Calculated properties

* Gd$_{6}$Mg$_{23}$C (Fm$\bar{3}$m): r2SCAN volume dependence of the magnetic moment, ∂ln m/∂ln V 0.07, K 42.1 GPa
* Hf4VN4 (I4/m): r2SCAN volume dependence of the magnetic moment, ∂ln m/∂ln V 4.30, K 211 GPa
* Ni$_{2}$Pd$_{4}$Zn (C2/m): r2SCAN volume dependence of the magnetic moment, ∂ln m/∂ln V 0.45, K 174 GPa
* ScCo$_{5}$P$_{3}$ (Pnma): r2SCAN volume dependence of the magnetic moment, ∂ln m/∂ln V 1.86, K 214 GPa
* Sr$_{2}$MnPtO$_{6}$ (I4/m): r2SCAN+U volume dependence of the magnetic moment, ∂ln m/∂ln V 2.02, K 152 GPa
* Mn$_{2}$FeNi$_{9}$ (P4/mmm): r2SCAN volume dependence of the magnetic moment, ∂ln m/∂ln V 0.53, K 196 GPa
* Er$_{2}$Fe$_{12}$P$_{7}$ (Pm): r2SCAN (remark: 4f moments left out) volume dependence of the magnetic moment, ∂ln m/∂ln V 2.27, K 122 GPa
* MoMn$_{4}$Ir (F$\bar{4}$3m): r2SCAN volume dependence of the magnetic moment, ∂ln m/∂ln V 2.19, K 173 GPa
* BaYZn$_{2}$Ge$_{2}$ (P6$_{3}$/mmc): r2SCAN volume dependence of the magnetic moment, ∂ln m/∂ln V 1.14, K 61.1 GPa
* Nb$_{2}$Cr$_{3}$Fe (R$\bar{3}$m): r2SCAN volume dependence of the magnetic moment, ∂ln m/∂ln V 2.06, K 215 GPa
* FeNi (Pmma): r2SCAN volume dependence of the magnetic moment, ∂ln m/∂ln V 0.51, K 190 GPa
* Co$_{3}$Mn$_{3}$V$_{2}$O$_{16}$ (P1): r2SCAN+U volume dependence of the magnetic moment, ∂ln m/∂ln V 1.55, K 136 GPa
* Sc$_{2}$CoCuC (P4/mmm): r2SCAN volume dependence of the magnetic moment, ∂ln m/∂ln V 7.49, K 126 GPa
* Zr$_{4}$CoRh (I422): r2SCAN volume dependence of the magnetic moment, ∂ln m/∂ln V 2.85, K 114 GPa
* BaSr$_{6}$Bi$_{3}$Fe$_{3}$O$_{16}$ (I4mm): r2SCAN+U volume dependence of the magnetic moment, ∂ln m/∂ln V 0.16
* Ni2VTe3 (P21/m): r2SCAN+rVV10 volume dependence of the magnetic moment, ∂ln m/∂ln V 2.11, K 30.1 GPa
* Ca$_{4}$Ag$_{3}$F$_{12}$ (Im$\bar{3}$): r2SCAN volume dependence of the magnetic moment, ∂ln m/∂ln V 0.05, K 70.4 GPa
* TiMnCu$_{4}$Zn$_{2}$ (P4/mmm): r2SCAN volume dependence of the magnetic moment, ∂ln m/∂ln V 0.41, K 132 GPa
* Cr$_{4}$AlGeC$_{2}$ (P$\bar{6}$m2): r2SCAN volume dependence of the magnetic moment, ∂ln m/∂ln V 2.07, K 161 GPa
* HfCrMn (Imma): r2SCAN volume dependence of the magnetic moment, ∂ln m/∂ln V 1.81, K 94.8 GPa
* MgZrMn2Ge2 (P4mm): r2SCAN volume dependence of the magnetic moment, ∂ln m/∂ln V 0.85, K 91.6 GPa
* Zr$_{2}$Cr$_{3}$Mn (C2/m): r2SCAN volume dependence of the magnetic moment, ∂ln m/∂ln V 1.50, K 92.4 GPa
* Sc3RhO (I4/mcm): r2SCAN volume dependence of the magnetic moment, ∂ln m/∂ln V 0.30, K 127 GPa
* ZrFeIn5 (P4/mmm): r2SCAN volume dependence of the magnetic moment, ∂ln m/∂ln V 1.10, K 79.4 GPa